DFT results

TPSS gives FeHf2NbO8 (Cmm2) (remark: doubtful: it includes the strain energy of another functional's geometry) an energy of formation of -2.69 eV per atom. PBEsol predicts that NiTe2Zn (R3m) has an energy of formation of -0.15 eV per atom. PBE+U gives F7KMnTi (Cmcm) an energy of formation of -3.41 eV per atom. MS2 predicts that SiGeO4 (Pmn21) (remark: doubtful: it includes the strain energy of another functional's geometry) has an energy of formation of -2.31 eV per atom.